DFT results

crystal & case & method & equilibrium length of the product's new Si-H bond [Å] \\
\hline
hydrogen-terminated silicon (111) with one Si-H bond per top-layer atom & etch step (*Si)SiH2Cl + HF(g) + H2O(g) → *SiH + H2O(g) + SiH2ClF(g) (HF breaking the last Si-Si back bond, with H2O as the proton's relay), 1.15 nm² surface cell & r2SCAN+rVV10 & 1.50 \\